First-principles data

The reaction ZrCp(NMe2)3 → Zr(C5H5)(NMe2)2* + NMe2* (ZrCp(NMe2)3 = (cyclopentadienyl)tris(dimethylamido)zirconium) on amorphous HfO₂ film surface with an areal OH density of 6.7/nm² (cell footprint 1.19 nm²) was studied in HSE06-D3(BJ)//r²SCAN+rVV10 (remark: not checked against measurements; one patch of a glass that a learned potential made), where its reaction energy from the separated reactants to the adsorbed products equals -0.62 eV.
Within r²SCAN, an O atom (bonded to 4 Ga; to 3 Ga without the defect; 3.80 Å from the defect) at an O vacancy holding two H (charge 0; as two H on metals; the missing O was bonded to 3 Ga; nearest metals Ga at 1.7 Å, Ga at 1.9 Å, Ga at 2.1 Å, Ga at 2.9 Å and Ga at 3.2 Å) in Ga₂O₃ with an amorphous structure (remark: not checked against measurements; a learned potential made the glass; with the core hole its sign may differ) is found to have an initial-state O 1s binding energy relative to the average for oxygen in the defect-free film of -0.06 eV and an initial-state O 1s core-level binding energy shift relative to the same atom in the defect-free structure of 0.11 eV.
An O atom (bonded to 3 In and 1 Ga; to 2 In and 1 Ga without the defect; 2.75 Å from the defect) at interstitial H (charge -1; as H on metal; nearest metals In at 1.7 Å, Ga at 2.3 Å, In at 3.0 Å, Ga at 3.2 Å and Ga at 3.2 Å) in amorphous In-Ga oxide (In:Ga = 3:1) was studied in r²SCAN (remark: such values missed their lab check; a learned potential made the glass; the structure isn't a minimum in HSE06; usually not the lowest form at this charge; includes a lasting rearrangement of the glass), where its C_Q(¹⁷O) equals -3.22 MHz and its EFG tensor asymmetry equals 0.68.
Within ωB97X-D3(BJ), gaseous ZnMe⁻ (singlet, anion of: methylzinc) is found to have a Zn–C interatomic distance of 2.130 Å.